Formula	Symmetry	System	Theory	Remark	Result	lab value
AuAsS	Pca21	-1.5% biaxial strain in the (001) plane	r2SCAN+D3(BJ)	-	V/N 21.3 Å³ per atom	-
CaPd4O8	R-3m, No. 166	cell parameters taken from CaNi4O8	r2SCAN meta-GGA	-	mean distance to the closest neighbouring atom 2.030 Å; Pd-site bond length averaged over the 6 nearest neighbours 2.018 Å	-
BiVCl6	R-3, No. 148	-	DFT-LDA	-	V/N 22.1 Å³ per atom	-
Mg2GdPd	I4/mmm, No. 139	-	r2SCAN meta-GGA	-	formation energy per atom -0.25 eV/atom	-
MgIn2HfN4	P2/m, No. 10	-	DFT (PBEsol)	-	V/N 11.8 Å³ per atom	-
A15 V3Au	Pm-3n	+0.5% uniaxial strain along [001]	DFT (PBEsol)	-	calculated energy band gap 0.00 eV	unstrained V3Au (A15, Pm-3n): band gap 0 eV (a metal, no gap)
Sb2Se2Te	R-3m, No. 166	under uniaxial strain of -1% in the [11-20] direction	DFT-LDA	-	strain-induced change in total energy 0.554 meV/atom; stress along the uniaxial loading direction (positive for tension) -0.633 GPa	-
ordered PtS0.2Se0.8Te	P3m1, No. 156	-	r2SCAN+D3(BJ)	-	V/N 22.1 Å³ per atom	-
ordered Ba0.5Ca0.5AuAs	P-3m1, No. 164	-	AM05	-	V/N 24.4 Å³ per atom	-
Ta5Nb4	I4/mmm, No. 139	-	PET-OMat-S (machine-learned potential)	-	arithmetic mean of the Voigt and Reuss shear moduli 20.21 GPa; E_Hill 58.42 GPa; elastic stiffness constant C11 226.9 GPa; elastic stiffness constant C12 153.3 GPa; elastic stiffness constant C13 153.2 GPa; elastic stiffness constant C33 227.1 GPa	-
ordered Sc3Zr0.5Ti0.5O	Cm, No. 8	-	r2SCAN meta-GGA	-	bulk modulus B 90 GPa	-
TaRu2Al5	I4/mmm, No. 139	-	HSE06 hybrid DFT	-	formation energy per atom -0.55 eV/atom	-
ordered Sn0.75Ge0.25O2	Pmmm, No. 47	-	r2SCAN meta-GGA	-	d_max from O to its first coordination shell 2.118 Å	-
infinite-layer CaFeO2	P4/mmm, No. 123	pressurized to 4 GPa	r2SCAN meta-GGA	doubtful	near-Fermi-level density of states (DOS, window half-width ≈ 0.2 eV) 0.296 states/eV per atom; average electron speed at the Fermi level 3.852 10⁵ m/s	-
Pt3CuGe6	R-3m	+1% uniaxial strain along [0001]	mBEEF	-	near-Fermi-level density of states (DOS, window half-width ≈ 0.2 eV) 0.332 states/eV per atom	-
Pt3Pd2Cu	P-3m1	-	PET-OMat-S (machine-learned potential)	-	formation energy per atom -0.09 eV/atom	-
CoAl3	P63/mmc, No. 194	under uniaxial strain of +0.75% in the [0001] direction	PET-OMat-S (machine-learned potential)	-	V/N 14.2 Å³ per atom	-
HfCuGa2	Cmcm, No. 63	pressurized to 8 GPa	r2SCAN+D3(BJ)	-	near-Fermi-level density of states (DOS, window half-width ≈ 0.2 eV) 0.406 states/eV per atom	-
CuTaF6	P42/mcm, No. 132	-	r2SCAN meta-GGA	-	calculated energy band gap 1.44 eV	-
Au2HPSe4	P1, No. 1	-	MS-PBEl	-	hole eff. mass (directional harmonic avg.) 1.154 mₑ	-
MgPdNiIn	F-43m, No. 216	-	PET-OMat-S (machine-learned potential)	without LO-TO splitting	top zone-centre optical mode 252 cm^-1	-
TaCuGa2	P4/mmm, No. 123	-	AM05	-	V/N 14.3 Å³ per atom	-
FeCo2Ni5	Cmmm, No. 65	-	HSE06 hybrid DFT	doubtful: it includes the strain energy of another functional's geometry	formation energy per atom -0.13 eV/atom	-
ordered Mg0.5Cd0.5S0.875Se0.125	P3m1, No. 156	cell parameters taken from Mg4Zn4S7Se	DFT (PBEsol)	-	hole eff. mass (directional harmonic avg.) 0.566 mₑ	-